Calculated properties

RPBE//rev-vdW-DF2 run on adsorbed AlI₃ on Al₃Sc(111) (mixed Al/Sc termination, N(CH₃)₂ precoverage 4.3 nm⁻²), 1.16 nm² cell (remark: the same calculation in rev-vdW-DF2 missed its lab check on clean surfaces; an adsorbed state may be short-lived) finished: ΔE_ads (negative for stable adsorption) = 0.52 eV
rev-vdW-DF2 run on one palladium atom adsorbed on the bare (001) face of β-phase Mo₂N finished: shortest distance to an N atom at the transition state of the lowest-barrier hop = 2.11 Å, adatom height at the transition state of the easiest hop, relative to the clean surface's outermost atom = 1.82 Å, Bader charge in the transition state (TS) of the easiest hop = -0.20 e, unsigned Hirshfeld spin moment of the adatom in the transition state for the easiest hop = 0.00 μ_B
optB88-vdW//rev-vdW-DF2 run on I* on Co/Si-terminated CoSi(100) with 3.4 CH₂CHCH₂* per nm², 1.17 nm² cell (remark: the same calculation in rev-vdW-DF2 missed its lab check on clean surfaces) finished: ΔE_ads (negative for stable adsorption) = -2.76 eV, adsorption energy relative to that on the clean surface (positive = destabilized) = -0.07 eV
DFT-r2SCAN run on NiSi2 [Fm-3m], fluorite-type structure, in tension along [100], other stresses relaxed finished: elastic strain energy per atom under a tensile strain of 1% = 0.4 meV per atom, elastic strain energy per atom under a tensile strain of 2.5% = 2.2 meV per atom, elastic strain energy per atom under a tensile strain of 5% = 9.0 meV per atom, elastic strain energy per atom under a tensile strain of 7.5% = 20.3 meV per atom, elastic strain energy per atom under a tensile strain of 10% = 36.7 meV per atom, elastic strain energy per atom under a tensile strain of 12.5% = 57.2 meV per atom
RPBE//rev-vdW-DF2 run on reaction Ru(acac)3* → Ru(acac)2* + acac* on Al-terminated RuAl(100) precovered with 2.5 CH3 per nm², 1.61 nm² cell, acac: acetylacetonate (remark: the clean surface's value is doubtful; DFT didn't follow the whole path) finished: TS energy shift, covered minus clean surface, gas-referenced = -0.31 eV
r²SCAN+rVV10 run on interstitial H atom close to the interface of amorphous SiO₂ with single-layer MoS₂, 5.1 Å into the amorphous SiO2 from interface 2, bonded to 1 O at charge +1, bonded to 1 Si at charge -1 (remark: one site in one model; its depth differs with its charge; the same calculation in HSE06 missed its lab check) finished: effective correlation energy U for defect charge q = 0 = -1.01 eV
DFT-r2SCAN run on cubic boron nitride [F-43m], migration of the Ar interstitial, path: the lowest for long-range travel, charge 0 (remark: a rival form or path lies close; not checked against measurements) finished: lowest eigenvalue of the saddle-point elastic dipole tensor relative to the orientation-averaged ground state (positive for lattice expansion) = -27.4 eV, intermediate principal value of the saddle-point elastic dipole tensor relative to the orientation-averaged ground state (positive = expansive) = -5.4 eV, maximum eigenvalue of the elastic dipole difference P_saddle − ⟨P_gs⟩, with ⟨ ⟩ the average over orientations (positive = expansive) = 38.5 eV
DFT-r2SCAN run on ZrB2 [P6/mmm], Ag on Zr's site (remark: not checked against measurements; may not be converged with the cell's size) finished: solution energy of Ag relative to bulk Ag and bulk Zr = 5.96 eV
RPBE on r²SCAN geometries run on rearranged form of bare monoclinic HfO2(001), then modified (added HCl: 0.9 per nm²), recoil ejection of HfCl from the surface, kick along the outward normal to the group HfCl as a whole with ligands that it shared with its neighbours, which has 5 Hf-O and 1 Cl-Hf bonds to the surface and whose Hf lies 1.97 Å below the highest atom, 1.06 nm² cell at 0 K (remark: not checked against measurements) finished: unrelaxed binding energy of HfCl (cost of removal as a neutral unit, all atoms fixed) = 18.53 eV
optB88-vdW//rev-vdW-DF2 run on the reaction CH3CH2I* → CH3CHI* + H* on Rh(111) precovered with 5.0 I per nm², 1.01 nm² cell (remark: the same calculation in rev-vdW-DF2 missed its lab check on clean surfaces' barriers; the clean surface's value is doubtful) finished: TS energy shift, covered minus clean surface, gas-referenced = 1.36 eV
r²SCAN+rVV10 run on 4H-SiC(0001):OH (1 OH per top Si), band of the rock of CH3 bonded to Si (mixed with the antisymmetric Si-C stretch of CH3 bonded to Si; Si-C stretch of CH3 bonded to Si; the 3rd highest in wavenumber of 3 such; 2 modes per cell) at the reacting site after the step O-H* + SiMe3(NMe2) → O-SiMe3* + HNMe2, 1.0 nm² cell (remark: not checked against measurements; an idealized termination; the product may have lower forms) finished: I_IR per cell (E ⊥ surface) = 0.1 km/mol
DFT-PBEsol run on cubic iridium [Fm-3m], randomly distributed substitutional V on Ir sites, 12.0 per 100 lattice sites finished: RMS atomic displacement from lattice sites = 0.04 Å, ε_max, largest principal strain against the volume-matched perfect crystal, in any cell, ±2 pp = 0.1 %
DFT-HSE06 run on defect complex of an oxygen vacancy and an added hydrogen atom near the a-HfO₂/a-Al₂O₃ heterointerface, 5.0 Å into the amorphous Al2O3 from interface 1 (remark: one site in one model; a metastable level; this method missed its lab check) finished: thermodynamic charge-state transition energy (0/-1) measured from the valence band top of amorphous HfO₂ = 4.46 eV
r²SCAN with half a core hole run on amorphous In-Ga-Zn oxide (In:Ga:Zn = 5:1:6), O atom (neighbours Zn at 1.94 Å (which has 3 O), Zn at 1.98 Å (4 O), Zn at 1.98 Å (4 O), In at 2.16 Å (5 O); 3.17 Å from the defect) at an O vacancy (charge +2; the missing O was bonded to 1 In and 2 Zn; nearest metals In at 2.2 Å, Zn at 2.7 Å, Zn at 2.8 Å, Zn at 2.8 Å and Zn at 3.0 Å), 1 eV broadening, energy scale calibrated to ZnO's measured peak (remark: such values missed their lab check; a learned potential made the glass; includes a lasting rearrangement of the glass) finished: E_onset (O K-edge, σ = 0.25 Mb) = 532.01 eV, E_centroid (O K-edge XAS, 528–548 eV) = 538.69 eV, O K-edge XANES peak energy (peak 1 of 2) = 535.2 eV, O K-edge XAS peak position (peak 2 of 2) = 536.8 eV
r²SCAN-D4//ωB97X-D3(BJ) run on gas-phase proton-transfer reaction TiFI₃ + HI → TiI₄ + HF (remark: the same calculation in ωB97M-V missed its lab check on transition metals' reaction enthalpies) finished: enthalpy change of the reaction at 298 K = 37.4 kJ mol⁻¹
HISS run on interstitial H near Si₃N₄-covered polar faces of Al₀.₂₅Ga₀.₇₅N, 0.1 Å into the amorphous Si3N4 from interface 2, the N face, (000-1), of Al0.25Ga0.75N against Si3N4, bonded to 1 N at charge +1, bonded to 1 Si at charge -1, Fermi level at the VBM of Al0.25Ga0.75N, against H2 molecules (remark: one site in one model; not checked against measurements) finished: formation energy of the +1 charge state = -3.90 eV, formation energy of the -1 charge state = 3.08 eV
r²SCAN+rVV10 run on a bilayer of α-In2Se3-type In2S3 (fourfold side down) on α-In2Se3-type In2S3 (fourfold side up) with its upper layer shifted 5/12 of the cell's long diagonal from AcBbA AbBcA stacking, under a vertical pressure of 1 GPa, sites lettered from the bottom, anions in capitals, AcBbA BcCaB is at 1/3 (remark: not checked against measurements; a layer's own planes slip at some shifts, so it may keep its form only by symmetry) finished: energy (enthalpy) relative to AcBbA BcCaB stacking = 13.33 meV per unit cell, interlayer spacing d (between the facing atomic planes) = 2.897 Å, potential step ΔV (upper minus lower vacuum) = 29.1 mV
DD-RSH-CAM run on distorted-rutile niobium dioxide [I4₁/a], Clᵢ center (remark: this charge state isn't settled) finished: d_NN(Cl–O) at q = +4 = 2.38 Å, d_NN(Cl–O) at q = +1 = 2.37 Å, d_NN(Cl–O) at q = -1 = 2.36 Å
rev-vdW-DF2 run on SiCl₄(ads) → SiCl₃(ads) + Cl(ads) on tetragonal WSi₂(112) (Si termination, Cl precoverage 4.8 nm⁻²), 1.24 nm² cell (remark: this method missed its lab check on clean surfaces' barriers; the surface itself rearranges; the layer rearranges into a higher form than its reference, and a lower one may exist; the barrier may be too high, as the path starts above the reactants' lowest state) finished: reverse reaction barrier with respect to separately adsorbed products = 1.78 eV
DFT-r2SCAN run on amorphous indium-zinc oxide (2:1 In:Zn), Zn atom (bonded to 4 O; 2.08 Å from the defect) at an O vacancy (charge 0; the missing O was bonded to 2 In and 1 Zn; nearest metals In at 1.5 Å, In at 1.9 Å, Zn at 2.1 Å, Zn at 3.6 Å and In at 3.6 Å) (remark: not checked against measurements; a learned potential made the glass; includes a lasting rearrangement of the glass; with the core hole its sign may differ) finished: initial-state Zn 1s binding energy relative to the average for zinc in the defect-free film = -0.04 eV, Zn 1s BE shift (initial state only, same atom, defective minus pristine) = -0.10 eV
DFT-r2SCAN run on amorphous In-Ga-Zn oxide (In:Ga:Zn = 3:2:1), Ga atom (bonded to 4 O at 1.82 to 1.89 Å) (the lower in coupling of 2 such), defect-free, quenched sample 7 (remark: such values missed their lab check; a learned potential made the glass) finished: ⁷¹Ga QCC (C_Q) = 14.0 MHz, asymmetry η_Q of the quadrupole coupling tensor = 0.59
DFT-r2SCAN run on regular Si–Si bond carrying 2 additional Cl atoms, near the SiO₂/Si(001) interface (structural model 2), 1.9 Å into the Si from interface 1 (remark: one site in one model; one charge is only metastable; the defect moves or rebonds away from this site; its depth differs with its charge; the same calculation in HSE06 missed its lab check) finished: 0/-1 trap level above the silicon valence band edge = 1.19 eV, 0/-2 trap level above the silicon valence band edge = 1.18 eV, -1/-2 trap level above the silicon valence band edge = 1.18 eV
ωB97M-V/SMD//B3LYP-D4 with 12 explicit outer waters and a learned potential's vibrations run on aqueous conversion of [Ca(C5H7O2)(OH)(H2O)3] (octahedral, singlet, ligand bound by 2 carbonyl O) to [Ca(C5H7O2)(OH)(H2O)4] (capped trigonal prismatic, singlet, ligand bound by 2 carbonyl O), balanced by liquid water; ligand, in any protonation state: acetylacetonate (remark: not checked against measurements; unsure by about 10 kJ/mol) finished: Gibbs energy change under standard-state conditions at 25 °C = 10.0 kJ mol⁻¹
DFT-r2SCAN run on amorphous mixed oxide of indium, gallium and zinc in the atomic proportions 2:1:3, Ga atom (bonded to 4 O; 3.18 Å from the defect) at an O vacancy (charge 0; the missing O was bonded to 2 In, 1 Ga and 1 Zn; nearest metals In at 2.3 Å, In at 2.4 Å, Zn at 2.5 Å, Ga at 3.0 Å and Zn at 3.2 Å) (remark: such values missed their lab check; a learned potential made the glass) finished: ⁷¹Ga QCC (C_Q) = 19.2 MHz, asymmetry η_Q of the quadrupole coupling tensor = 0.75